{"compound": "MnFe₄Si₃", "space_group": "Cmcm", "system": "(001) surface plane, slab: large", "method": "learned potential, on a structure that it relaxed and DFT didn't", "COOH adsorption energy E_ads by machine-learned force field (MLFF-optimised geometry, not re-optimised with DFT) [eV]": -1.17, "HCOO adsorption energy E_ads by machine-learned force field (MLFF-optimised geometry, not re-optimised with DFT) [eV]": -2.03, "ΔΔE_ads(COOH − HCOO) (relaxed and evaluated with the same ML potential, not DFT-relaxed) [eV]": 0.861}